When LaPo in Fm-3m is calculated with hybrid DFT (HSE06), the volume is 36 Å³ per atom. When the neutral Ca vacancy in a sheet of Ca2PbBr6 (calcium lead bromide) (27-atom cell) is calculated with DFT-LDA, the ionization potential is 7.1 eV. When hexagonal intermetallic Y3PtPd2In3 in No. 189 is calculated with DFT (PBEsol), the energy of formation is -0.9 eV per atom. When a (0 0 1) slab of monoclinic Sc2NO in No. 15 (11.1 Å film) is calculated with DFT (r2SCAN), the density of states within about 0.2 eV of the Fermi level is 0.315 states/eV per atom. When tetragonal intermetallic CaMgAgAu4 in No. 119 is calculated with BEEF-vdW, the energy of formation is -0.5 eV per atom. We ran DFT (r2SCAN) on orthorhombic Al2Ga2PSb3 in No. 25 and found that its bulk modulus is 61 GPa. When hexagonal intermetallic TaRu3 in No. 194 is calculated with rVV10, the calculated band gap is 0.0 eV. When the (11-20) surface of In5NP3As in R3m (8.1 Å film) is calculated with TM, the calculated smallest direct gap is 0.887 eV. We ran DFT (r2SCAN) on a (10-11) slab of rhombohedral intermetallic V2WMo2 in No. 166 (10.8 Å film) and found that its mean distance to the nearest neighbour is 2.560 Å, its distance between the film's outermost nuclei is 9.793 Å and its shortest distance between two atoms is 2.469 Å. We ran DFT-LDA on a freestanding sheet of trigonal RhTeBr in No. 156 (3 layers) (remark: doubtful) and found that its work function is 4.1 eV. We ran GW (G0W0 from r²SCAN) on a (0 0 1) slab of scheelite YLF (8.0 Å film) (remark: doubtful) and found that its calculated band gap is 11.2 eV. In experiments on bulk LiYF4 (I41/a), the band gap is 10.48 eV. When a (0 1 0) slab of orthorhombic NbCoB2 (niobium cobalt boride) in No. 62 (6.3 Å film) is calculated with DFT (r2SCAN), the surface energy is 3.4 J/m². When the neutral vanadium vacancy in monoclinic ordered VW2.5Mo2.5 in No. 12 (36-atom cell) is calculated with DFT (r2SCAN), the density of states within about 0.4 eV of the Fermi level is 0.516 states/eV per atom. We ran LAK on a (1 0 0) slab of tetragonal ordered Ga0.2Al0.8N in No. 82 (13.9 Å film) and found that its electron affinity is 4.6 eV. When a Fe dopant on a Ni site (next to 3 B and 10 Ni) in triclinic trinickel boride in No. 1 (1 in 24) is calculated with DFT (PBEsol), the substitution energy is 0.3 eV. We ran DFT (PBEsol) on the neutral As vacancy (4-fold site) in trigonal AlB3P2As2 in No. 156 (32-atom cell) and found that its density of states within about 0.4 eV of the Fermi level is 0.177 states/eV per atom.